[DFT-r2SCAN] Ru (hcp) sigma-7 (21-30)[0001] symmetric tilt boundary containing V, segregation site: most open Ru, boundary area per solute atom = 0.61 nm² (remark: this method missed its lab check): solute binding energy relative to a substitutional site in bulk Ru, negative if bound = -0.22 eV